Simulation summary

crystal  space group  functional  remark  result
CuNiCaAs$_2$  I-4m2, No. 119  r²SCAN  -  average partial charge on calcium by Bader partitioning 1.42 e; average partial charge on nickel by Bader partitioning -0.05 e; average partial charge on copper by Bader partitioning 0.12 e; average partial charge on arsenic by Bader partitioning -0.74 e
WNbB  Cmcm, No. 63  r²SCAN  -  ε$_2$^inter(3 eV) 19; ε$_2$^inter(5 eV) 18
SmTbN2  R-3m  HSE  4f levels left out  calculated E$_g$ 0.71 eV
SrNp2S5  P21/c  r²SCAN  -  Np–S nearest-neighbor distance 2.68 angstrom; Sr–S nearest-neighbor distance 2.98 angstrom